First-principles data

LDA predicts that Sn4SiGe3Se12 (space group P1) (remark: doubtful: it includes the strain energy of another functional's geometry) has a ΔH_mix relative to SnGeSe3 (P21/c) and SnSiSe3 (P21/c) of -0.808 meV/atom.